Computed values

r²SCAN+rVV10 run on hydrogen-terminated Si(001)-2×1 surface with an in-plane strain of −3.0%, neutral Al atom on Si's site, 2.22 nm² supercell finished: mean length of the Al atom's bonds to the host (in the sixth atomic layer) = 2.39 Å, mean length of the Al atom's bonds to the host (in the ninth atomic layer) = 2.40 Å, mean length of the Al atom's bonds to the host (in the top atomic layer, without that site's H) = 2.39 Å